{"compound": "wurtzite ZnO", "space_group": "P63mc", "system": "Ag on Zn's site next to Si on Zn's site, charge +2, spin 1/2, about C1 symmetry, nucleus: Zn with 4 O at 1.94 to 2.13 Å, 3.39 Å from the atom with the most spin", "method": "PBEsol on HSE06 geometries", "C_Q(⁶⁷Zn) [MHz]": 20.5, "atomic spin population (Voronoi partitioning) [electrons]": 0.009}